First-principles data

We ran the RPA on the rivals' mixture (on r2SCAN's orbitals) on LaO<sub>3</sub> (space group Cmcm) and found that its energy relative to the competing phase assemblage in the random-phase approximation is 116 meV/atom.
When SnIr<sub>2</sub>LiSi<sub>2</sub> (space group P6<sub>3</sub>/mmc) is calculated with the RPA on the rivals' mixture (on r2SCAN's orbitals), the energy relative to the competing phase assemblage in the random-phase approximation is 21 meV/atom.